Calculated properties

Within HSE06+D3(BJ), Ga4BiSb3 [I4mm] is found to have a formation energy from the elements of 0.02 eV atom⁻¹.
Within r²SCAN-L, Li2PdSb [F-43m] is found to have a formation energy from the elements of -0.65 eV atom⁻¹.
MgTiPtCu [F-43m] was studied in BLYP (remark: doubtful: it includes the strain energy of another functional's geometry), where its formation energy from the elements equals -0.61 eV atom⁻¹.
molybdenum monophosphide (MoP) [P6₃/mmc, hexagonal] was studied in RPA@r²SCAN, where its formation energy from the elements equals -0.62 eV atom⁻¹.
Within SCAN, W2Se2STe [Cm] (remark: doubtful: it includes the strain energy of another functional's geometry) is found to have a formation energy from the elements of -0.45 eV atom⁻¹.
Al₄AsBi₃ [P-43m, cubic] was studied in r²SCAN+D3(BJ) (remark: doubtful: it includes the strain energy of another functional's geometry), where its formation energy from the elements equals -0.06 eV atom⁻¹.
CsGaTe₂ [C2/c, monoclinic] was studied in DFT (r2SCAN), where its formation energy from the elements equals -0.89 eV atom⁻¹.
Within PET-OMat-S (machine-learned potential), Sr₃In₂As₄ [C2/m, monoclinic] is found to have a formation energy from the elements of -0.81 eV atom⁻¹.
Within optB88-vdW, LaAuO₃ [P2₁/m, monoclinic] is found to have a formation energy from the elements of -2.18 eV atom⁻¹.
InPS4 [I-4] was studied in vdW-DF-cx (remark: doubtful: it includes the strain energy of another functional's geometry), where its formation energy from the elements equals -0.46 eV atom⁻¹.
CsReCl6 [R-3] was studied in DFT (r2SCAN), where its formation energy from the elements equals -1.25 eV atom⁻¹.
ordered Ga₀.₂₅Al₀.₇₅P₀.₇₅Sb₀.₂₅ [R3m, rhombohedral] was studied in PET-OMat-S (machine-learned potential), where its formation energy from the elements equals -0.41 eV atom⁻¹.